[HSE06-D3(BJ)//r2SCAN+rVV10 with a CCSD(T) cluster correction] amorphous SiO2 surface bearing 1.4 free OH groups per square nanometer, etch step (*O)2SiF2 + HF(g) + HF(g) → (*O)SiF3 + *OH + HF(g) (HF breaking the Si-O back bond, with a second HF as the proton's relay; once the site has reacted with 1 HF), Si site with initial bond lengths Si-F 1.58, 1.58 Å and Si-O 1.59, 1.60 Å, breaking the 1.60 Å bond, 1.45 nm² cell (remark: r2SCAN+rVV10 missed its lab check on barriers; a lower adsorbed state, with the proton already passed, may exist; one patch of a glass that a learned potential made; one site of one small amorphous model; the surface is metastable, as it has a lower form): E_act (adsorbed reactants → TS) = 0.89 eV
[r2SCAN+rVV10] F-terminated Si(110) (one F per surface Si atom), etch step (*Si)(*SiF)2SiF + MeOH(g) → (*Si)(*SiF)2Si(OCH3) + HF(g) (MeOH replacing F), in-plane cell area of 1.25 nm² (remark: this method missed its lab check on barriers): E_act (adsorbed reactants → TS) = 1.19 eV, ΔE‡ measured from the separated reactants = 0.62 eV, activation energy of the reverse reaction starting from the adsorbed products = 0.52 eV, largest forward energy span between any two states of the reaction profile, including desorption = 1.19 eV